Q: What does r²SCAN give for BaSi4O9 [P321]?
A: The hole mass (in the ab plane) is 9.1 m_e and the hole mass (along c) is 1.1 m_e.

Task: estimate the r2SCAN+rVV10 result for Tl2YScS4 [P2/m].
Answer: mean electron effective mass 0.76 electron masses

Q: What does r²SCAN give for Cu2NiAl [P4/mmm]?
A: The width of hyperbolic range is 0.00 eV and the mean interband ε2 from 800 to 2500 nm is 27.

Task: estimate the HSE result for β-Er(BH4)3 (remark: 4f levels left out).
Answer: computed least direct gap 5.97 eV

Task: estimate the r²SCAN result for Ba3Zn2NpO9 [P-3m1].
Answer: states at the Fermi level 0.13 per eV per atom

Task: estimate the r2SCAN+rVV10 result for YGaCl4 [C2/c].
Answer: electrons per atom (filled shells, Y 4d) 1.6, electrons per atom (filled shells, Ga 4s) 1.9, band centre from the valence band top (filled shells, Ga 4s) -2.26 eV, electrons per atom (filled shells, Ga 4p) 0.8, electrons per atom (filled shells, Cl 3p) 5.4 and band centre from the valence band top (filled shells, Cl 3p) -2.44 eV

Q: What does r²SCAN give for Fe4Pt5Au [P4/mmm]?
A: The sizes of spin moments (with spin-orbit coupling, Fe) is 3.30 μB and the net spin moment (with spin-orbit coupling) is 14.49 μB per formula unit.

Task: estimate the r2SCAN+rVV10 result for Cs3YU2Se6 [C2/m].
Answer: electron density of states mass 1.1 m_e, effective density of conduction states at 300 K 2.7e+19 per cm³, distance to the next conduction band of its spin 0.22 eV, hole mass 24 m_e, hole density of states mass 14 m_e and effective density of valence states at 300 K 1.3e+21 per cm³

Task: estimate the r²SCAN result for TbRh3B [Pm-3m] (remark: 4f moments left out).
Answer: log moment slope with log volume 6.46 and hydrostatic bulk modulus 196 GPa

Task: estimate the r²SCAN result for Ga8Ge [Fmmm].
Answer: field gradient Vzz (Ge) -6.22 ×10²¹ V/m², field gradient's asymmetry (Ge) 0.26, quadrupole coupling size (Ge) 29.5 MHz and highest NQR line (Ge) 4.89 MHz

Task: estimate the r²SCAN result for Fr2PbF6 [P-3m1].
Answer: distance to the next valence band 0.00 eV

Task: estimate the r2SCAN+rVV10 result for TlScI4 [C2/m].
Answer: electron mass (along b) 0.44 m_e and electron mass (along a) 3.3 m_e